Computed values

PBEsol ΔSCF on r²SCAN+rVV10 geometries gives a surface Zr atom (bonded to 6 O and H; 2.0 Å below the adsorbate-free surface's top heavy atom) beside the adsorbed product of the step O-H* + SiH3(NiPr2) → O-SiH3* + HNiPr2 on hydroxylated m-ZrO2(-111) surface with terminal OH, bridging OH and H2O coverages of 2.3, 2.3 and 2.3 nm⁻² (surface coverage 0.75 nm⁻²) (remark: its lab check passed, but had no case like this; the product may have lower forms; less sure for a transition metal in a compound) a Zr 3d5/2 CLS relative to the substrate component of 0.19 eV.